Computed values

When an As-on-Se substitution in SeZn is calculated with HSE06 (remark: a further charge may be stable; not checked against measurements), the most positive stable charge state is 0.00 e and the q_min (lowest stable charge state) is -1 e.

When TaN (P-6m2) (WC-type structure, under a constant hydrostatic pressure of 4 GPa, in tension along [2-1-10], other stresses relaxed, stress and strain counted from the hydrostatic state) is calculated with RPBE, the true tensile stress σ at ε = 15% is 53.3 GPa, the true tensile stress σ at ε = 17.5% is 57.2 GPa, the true tensile stress σ at ε = 20% is 59.9 GPa, the true tensile stress σ at ε = 22.5% is 61.3 GPa, the true tensile stress σ at ε = 25% is 61.3 GPa and the true tensile stress σ at ε = 27.5% is 60.6 GPa.

When HCOOH adsorbed on amorphous HfO2 with 6.7 OH per nm² (1.19 nm² cell) is calculated with r2SCAN+rVV10 (remark: not checked against measurements; one patch of a glass that a learned potential made), the molecular adsorption energy, E(surface + molecule) − E(surface) − E(molecule) is -1.24 eV.

We ran CCSD(T)//PBE0-D3(BJ) on the gas-phase reaction AlEt2Cl → AlEt2 + Cl (remark: not checked against measurements) and found that its BDE at 298 K is 508.6 kJ/mol.

We ran HSE06 on a N–N defect pair (N_O–N_O) in alpha-quartz O2Si (charge +1, spin 1/2, about C1 symmetry, nucleus: Si with 3 O at 1.59 to 1.62 Å and 1 N at 1.85 Å, 2.79 Å from the atom with the most spin) (remark: the isotropic part lacks core polarization) and found that its smallest-magnitude principal value of the ²⁹Si hyperfine tensor is 16.2 MHz, its intermediate-magnitude principal value of the ²⁹Si hyperfine tensor is 17.0 MHz and its largest-magnitude principal value of the ²⁹Si hyperfine tensor is 18.2 MHz.

We ran BEEF-vdW on rev-vdW-DF2 geometries on an ordered monolayer of the phosphonic acid C4H11O3P (R-PO(OH)2 → RPO3H* + ½ H2, R = butyl) on clean Ru(0001) single-crystal surface (remark: this kind of calculation missed its lab check) and found that its packing density with the lowest energy per molecule among 3.17, 3.97 and 4.54 is 3.97 molecules/nm².

When gas-phase elimination of an atomic oxygen anion from PO(OH)⁻ to leave P(OH) is calculated with ωB97M-V//ωB97X-D3(BJ) (remark: not checked against measurements), the E_diss at 0 K is 5.99 eV.

When the reaction Ru(tmm)(CO)2* + H2 → Ru(tmm)(CO)2(H2) (which leaves the surface) on AlN(0001), with NH2 on three in four of the top Al atoms and NH3 on the rest, carrying the product of Ru(tmm)(CO)3 → Ru(tmm)(CO)2* + CO (supercell area 1.00 nm², p_gas = 10 Pa) is calculated with transition-state theory on ωB97M-V//r2SCAN+rVV10 (remark: not checked against measurements; the polar slab has an unscreened field; the precursor's own reaction is doubtful), the log10 of the site-normalized net reaction rate in s⁻¹ at 150 °C, with competing channels neglected is -5.2, the log10 of the site-normalized net reaction rate in s⁻¹ at 250 °C, with competing channels neglected is -3.3, the log10 of the site-normalized net reaction rate in s⁻¹ at 350 °C, with competing channels neglected is -2.0 and the log10 of the site-normalized net reaction rate in s⁻¹ at 450 °C, with competing channels neglected is -1.1.

When cleavage of the CBrI–Cl bond in gas-phase CClBrI is calculated with B2GP-PLYP-D3(BJ)//ωB97X-D3(BJ) (remark: not checked against measurements), the D_0 is 3.06 eV.

When a polar Pca2_1 Hf0.5Zr0.5O2(001) slab between the (110) faces of two tungsten electrodes shorted together (8 cation planes thick, ordered alloy, bcc W strained to fit the film, abrupt single-domain model, polarization counted from cubic fluorite, with 1/2 O removed for each outermost cation at its top interface, polarized toward the top interface) is calculated with PBEsol on r2SCAN+rVV10 geometries (remark: not checked against measurements), the change in electron barrier height at the top interface relative to the stoichiometric interface is -0.74 eV.

When the reaction [O]* + Mo(CO)6 → [O]Mo(CO)5* + CO at a full inhibitor layer of CF3COOH (bound by CF3COOH → C2OF3* + O* + ½ H2; 3.9 per nm²), less one molecule per cell, on clean (110) facet of Mo (supercell area 1.54 nm², p_gas = 10 Pa) is calculated with transition-state theory on r2SCAN+rVV10 (remark: not checked against measurements; no saddle was found; the products lie above the transition state; with estimated vibrations), the log10 of the reactive uptake coefficient at 250 °C is -6.1.

When the gas-phase dissociative electron attachment e⁻ + InMeCl → InCl + CH3⁻ is calculated with r2SCAN-D4//ωB97X-D3(BJ) (remark: not checked against measurements), the thermodynamic threshold energy at 0 K is 0.70 eV.

When a Zn interstitial defect in Si (q = +1, S = 1/2, n_def = 1 × 10²⁰ cm⁻³, no scattering by free electrons or holes) is calculated with PBEsol (partly with r2SCAN force constants) + T-matrix and Boltzmann transport (remark: the same calculation in r2SCAN missed its lab check on dopants that give free carriers; leaves out scattering by the defect's spin or reorientation), the decrease in the lattice contribution to the thermal conductivity at 300 K is 50 % and the added lattice thermal resistivity Δ(1/κL) at 300 K is 7.7 m K/kW.

When the gas-phase silylation reaction SiF4 + SiH4 → SiH3SiF3 + HF is calculated with ωB97M-V//ωB97X-D3(BJ) (remark: not checked against measurements), the molar reaction enthalpy ΔrH at T = 298 K is 157.7 kJ/mol, the ΔrG(100 °C, 1 bar) is 149.0 kJ/mol, the ΔrG(200 °C, 1 bar) is 146.7 kJ/mol, the ΔrG(300 °C, 1 bar) is 144.1 kJ/mol and the ΔrG(400 °C, 1 bar) is 141.5 kJ/mol.

When the second transition state in the aqueous cleavage of the Si-N bond of Si(CH3)(OH)2-NHSiH3 (a cluster model of SiCN) by H3PO4 (3 further explicit waters, etchant at 1 mol/L, associative path; at this point: Si-N breaks) is calculated with ωB97M-V/SMD//B3LYP-D4, the Si-N Wiberg bond order (bond to the leaving group) is 0.17, the intrinsic atomic orbital (IAO) charge on the Si center is 1.79 e and the IAO charge on the leaving N is -0.99 e.

When an isolated pair of neutral Cl and Cs atoms (lowest electronic state found, relative to the separate atoms) is calculated with scalar-relativistic r2SCAN (remark: not checked against measurements), the two-body interaction energy at 0.6 Å separation is 965.3 eV, the two-body interaction energy at 0.7 Å separation is 584.8 eV, the two-body interaction energy at 0.8 Å separation is 379.4 eV, the two-body interaction energy at 0.9 Å separation is 257.1 eV, the two-body interaction energy at 1 Å separation is 177.7 eV and the two-body interaction energy at 1.1 Å separation is 123.6 eV.